DFT results

abstraction reaction RuCl2(CO)3 + CH3 → RuCl(CO)3 + CH3Cl in the gas phase by ωB97X-D3(BJ) → internuclear separation of the reacting Ru–Cl bond in the first reactant 2.31 Å, Mayer bond index for the Ru-Cl bond that reacts in the first reactant 0.95, q(Ru) (Hirshfeld, reactant 1) 0.39 e